DFT results

At the r2SCAN+rVV10 level, YScHfSe$_{5}$ [Cmc2$_{1}$] shows a density of 6.06 g/cm3, a signed distance to the hull of all other phases (positive above) of 47 meV/atom and an energy of cohesion of 5.43 eV/atom. According to r2SCAN+U, Ca$_{4}$TiO$_{5}$ [C2/m] has a density of 3.66 g/cm3 and a signed distance to the hull of all other phases (positive above) of 62 meV/atom. According to r2SCAN+rVV10, Co$_{2}$PtS$_{3}$ [P4$_{2}$/mmc] has a density of 6.36 g/cm3, a signed distance to the hull of all other phases (positive above) of 31 meV/atom and an energy of cohesion of 4.70 eV/atom. According to r²SCAN, Sr$_{3}$Sc$_{3}$Sb$_{4}$ [C2/m] has a density of 4.78 g/cm3, a signed distance to the hull of all other phases (positive above) of 107 meV/atom, an energy of cohesion of 3.79 eV/atom and a DOS(E$_{F}$) of 0.49 per eV per atom. At the r2SCAN+U level, Ba$_{6}$Ni$_{3}$Sc$_{2}$IrO$_{18}$ [P3m1] shows a density of 6.57 g/cm3 and a signed distance to the hull of all other phases (positive above) of 44 meV/atom. At the r2SCAN+rVV10 level, HgCdO2 [Pmma] shows a density of 10.45 g/cm3, a signed distance to the hull of all other phases (positive above) of 86 meV/atom, an energy of cohesion of 2.75 eV/atom and a DOS(E$_{F}$) of 0.08 per eV per atom. At the r2SCAN+rVV10 level, ScLaSr3N4 [P-1, triclinic] shows a density of 4.83 g/cm3, a signed distance to the hull of all other phases (positive above) of 24 meV/atom and an energy of cohesion of 4.95 eV/atom. At the r2SCAN+rVV10 level, ScHfC$_{2}$N$_{5}$ [Cmcm] shows a density of 5.52 g/cm3, a signed distance to the hull of all other phases (positive above) of 114 meV/atom and an energy of cohesion of 6.54 eV/atom.